Calculated properties

Q: What does r2SCAN+SOC give for a Hf_Ta center in TaRh (space group P4/nmm) (1 of 16 replaced) (remark: doubtful: it includes the strain energy of another functional's geometry)?
A: The ΔE_sub is -0.2 eV.

Task: estimate the MACE-MPA-0 (machine-learned potential) result for Sn substituting for Ge in BaAg2GeSe4 (space group I222) (1 in 4).
Answer: ΔE_sub -0.1 eV

Task: estimate the LDA result for an In_Zn center (next to 3 Hf, 8 Ni and 3 Zn) in HfNi3Zn2 (space group P-3m1) (1 of 12 replaced) (remark: doubtful: it includes the strain energy of another functional's geometry).
Answer: ΔE_sub 0.5 eV

Q: What does PBEsol give for Cd substituting for Al in Al2MnWO8 (space group Cmmm) (1 in 4)?
A: The ΔE_sub is 6.6 eV.

Task: estimate the HSE06 result for a Ni_Mo center in Cr3Si-type trimolybdenum silicide (1 of 24 replaced).
Answer: ΔE_sub 1.5 eV

Q: What does PBEsol give for Br substituting for C in Ni3C (space group R-3c) (1 in 8)?
A: The ΔE_sub is 3.7 eV.

Q: What does OFR2 give for In substituting for Al in Ti3AlB4 (space group Pmmm) (1 in 4)?
A: The ΔE_sub is 1.0 eV.

Q: What does r2SCAN give for a Sb_Ir center (site 2 of 2) in FeIr3 (space group P4/mmm) (1 of 24 replaced)?
A: The ΔE_sub is 0.5 eV.

Q: What does PBEsol give for N substituting for O (next to 1 Nb and 2 Ru) in RuNbO4 (space group P-421m) (1 in 16)?
A: The ΔE_sub is 2.4 eV.

Task: estimate the PBEsol result for a Ga_Si center (site 4 of 8) in Hf3Ti5Si8 (space group Pm) (1 of 16 replaced).
Answer: ΔE_sub 0.7 eV

Q: What does r2SCAN give for an In_Ag center in AgCu6 (space group R-3) (1 of 4 replaced)?
A: The ΔE_sub is -0.3 eV.

Task: estimate the MACE-MPA-0 (machine-learned potential) result for a Ti_Zr center in Zr2MoFe3 (space group R-3m) (1 of 12 replaced).
Answer: ΔE_sub 0.1 eV

Task: estimate the r2SCAN result for Al substituting for Ga (site 3 of 4) in Ga8PAs7 (space group P2) (1 in 16).
Answer: ΔE_sub -0.3 eV

Task: estimate the PBEsol result for a Co_Pt center (site 1 of 3) in Sr2Pt4Ga3As (space group C222) (1 of 12 replaced).
Answer: ΔE_sub 1.6 eV

Q: What does r2SCAN give for Cd substituting for Cu in CoCuAl (space group F-43m) (1 in 16) (remark: doubtful: the cells may be in different spin or electronic states, so their differences needn't come from the stated change)?
A: The ΔE_sub is -3.9 eV.

Q: What does PBEsol give for a P_N center (next to 3 Nb and 3 Zr) in Zr2TaNb3N6 (space group Pm) (1 of 12 replaced) (remark: doubtful: it relaxed to a cell whose proportions differ from the given one's by over 8%)?
A: The ΔE_sub is 3.5 eV.

Task: estimate the r2SCAN+SOC result for V substituting for Ru in B2 RuAl (space group Pm-3m) (1 in 16) (remark: doubtful: it includes the strain energy of another functional's geometry).
Answer: ΔE_sub 0.6 eV

Task: estimate the N12 result for Ta substituting for Mo (site 2 of 2) in MoN (space group P63/mmc) (1 in 16) (remark: doubtful: it includes the strain energy of another functional's geometry).
Answer: ΔE_sub -1.7 eV

Q: What does r2SCAN+rVV10 give for a Sb_Te center (site 3 of 4) in TiMo3Te8 (space group Pmm2) (1 of 16 replaced)?
A: The ΔE_sub is 1.3 eV.

Task: estimate the r2SCAN result for Ge substituting for Ga in Hf2Cu2Ga (space group P4/mbm) (1 in 6).
Answer: ΔE_sub -0.1 eV

Task: estimate the PBEsol result for a Bi_Se center in ZnGa2Se4 (zinc gallium selenide) (space group P-42m) (1 of 16 replaced).
Answer: ΔE_sub 2.1 eV

Task: estimate the r2SCAN result for a Zn_Mg center in MgIn8 (space group I4/mmm) (1 of 4 replaced).
Answer: ΔE_sub 0.6 eV

Q: What does r2SCAN+D3(BJ)-ATM give for a B_C center (site 5 of 6) in Ta2TiSi3C6 (space group P3m1) (1 of 18 replaced)?
A: The ΔE_sub is 1.4 eV.

Q: What does HSE06 give for a Hf_Ti center (next to 6 Al and 6 Ti) in TiAl (titanium aluminide) (space group Pmma) (1 of 16 replaced)?
A: The ΔE_sub is 0.4 eV.

Q: What does MACE-MPA-0 (machine-learned potential) give for Co substituting for Ru in Nb6RuAu (space group Pm-3) (1 in 4)?
A: The ΔE_sub is 0.9 eV.

Task: estimate the optB88-vdW result for a Ga_B center (site 3 of 3) in AlB6N7 (space group C2) (1 of 24 replaced) (remark: doubtful: it includes the strain energy of another functional's geometry).
Answer: ΔE_sub 3.4 eV

Q: What does SevenNet-l3i5+D3(BJ) (machine-learned potential) give for a S_N center in OsCd2C6N6 (space group P-31m) (1 of 18 replaced)?
A: The ΔE_sub is 1.7 eV.

Q: What does MACE-MPA-0 (machine-learned potential) give for an As_S center in Rb2Cu2STe (space group Amm2) (1 of 6 replaced)?
A: The ΔE_sub is 1.7 eV.

Task: estimate the r2SCAN result for an Al_Zn center (site 1 of 2) in beta-zinc diphosphide (space group P21/c) (1 of 8 replaced).
Answer: ΔE_sub 0.4 eV

Q: What does r2SCAN give for an As_S center (site 1 of 2) in Ag2Al2S3Te (space group C2) (1 of 12 replaced)?
A: The ΔE_sub is 2.2 eV.

Q: What does SevenNet-0+D3(BJ) (machine-learned potential) give for K substituting for Rb in RbBeCl3 (space group C2/m) (1 in 6)?
A: The ΔE_sub is 0.1 eV.

Q: What does MACE-MPA-0 (machine-learned potential) give for Re substituting for Mg in Mg2C3 (space group Pnnm) (1 in 16)?
A: The ΔE_sub is 1.8 eV.